Computed values

- thermal ALD of CuAl on Al/Cu-terminated η2-CuAl(001) (axes b < c < a) from [CuCl]3, then AlI3, then H2, doses: 10 Pa for 2 s then 100 Pa for 10 s then 100 Pa for 10 s, with 5 s purges: a mean-field microkinetic model on r²SCAN+rVV10//rev-vdW-DF2 (worse than guessing on published processes) (remark: this model missed its lab check; growth may be false or begin too cold, as the functionals may put it too far downhill; growth from the precursor alone may be false; saturation is unsure, as dense layers rebuild the surface; self-limited growth, off the film's composition) net growth per cycle (GPC) of Al at 400 °C 0.00 atoms/nm², net growth per cycle (GPC) of Cu at 400 °C 11 atoms/nm²
- NiAl film grown by thermal ALD from sequential Ni(CH2CHCH2)2 and Al(C2H5)3 exposures, in that order, on Al/Ni-terminated NiAl(110), doses: 10 Pa for 2 s then 100 Pa for 10 s, with 5 s purges: a mean-field microkinetic model on RPBE//rev-vdW-DF2 (worse than guessing on published processes) (remark: this model missed its lab check; growth from the precursor alone may be false; the model has no sink for the precursor's carbon, so any that stays limits growth; no growth of NiAl, with solid C favoured; that may be false, as this functional puts deposition too far uphill) net growth per cycle (GPC) of Al at 300 °C 0.00 atoms/nm², net growth per cycle (GPC) of Ni at 300 °C 0.00 atoms/nm²